Within r2SCAN+rVV10, the reaction O-H* + HfCp(NMe2)3 → O-Hf(NMe2)3* + CpH (HfCp(NMe2)3 = (cyclopentadienyl)tris(dimethylamido)hafnium) on amorphous InGaZnO4 film surface with an areal OH density of 6.9/nm² (1.16 nm² cell) (remark: this method missed its lab check on barriers; a higher saddle may lie on the way; crowded by its periodic images; one patch of a glass that a learned potential made; the slab has a lower form) is found to have an activation barrier (from the adsorbed state) of 1.00 eV and a transition-state energy (relative to the separated reactants) of -1.53 eV. Within optB88-vdW//r2SCAN+rVV10, the reaction Ru(tmm)(CO)3 → Ru(tmm)(CO)2* + CO* (Ru(tmm)(CO)3 = tricarbonyl(trimethylenemethane)ruthenium) at a full inhibitor layer of acetone (bound by acetone → C3H5O* + ½ H2; 3.4 per nm²) on bare TiN(100) (1.78 nm² cell) (remark: not checked against measurements; from a constrained structure, not a true saddle; its electronic state is in doubt) is found to have an activation barrier (from the adsorbed state) of 1.44 eV.